When Na2PdZnO4 in P2/m is calculated with PBEsol, the mean Na–neighbor distance (6 nearest neighbors) is 2.373 angstrom.